Calculated properties

RPBE//rev-vdW-DF2 gives the (103) surface plane of Pt₂Si (space group I4/mmm) (outer planes as cut: Pt/Pt/Si/Pt at depths of 0.0/0.9/1.3/1.8 Å, axes: 4.0 × 4.0 × 6.0 Å) (remark: not checked against measurements) a work function of 5.09 eV. In experiments on Pt2Si (I4/mmm), the work function is 5.6 eV (approximate mid-value of reported values). HISS predicts that N on O's site in amorphous InGaZnO4 of low density (4.75 g/cm³) (at an O site originally bonded to Zn at 2.06 Å, In at 2.07 Å, In at 2.09 Å) (remark: a learned potential made the glass; not checked against measurements, and a related check on crystals missed; a single hole may be bound too weakly; one site in one model) has a (+/0) charge transition level below the CBM of 1.60 eV, a (0/−) charge transition level below the CBM of 0.83 eV, a (+/0) charge transition level above the VBM of 1.44 eV and a (0/−) charge transition level above the VBM of 2.21 eV.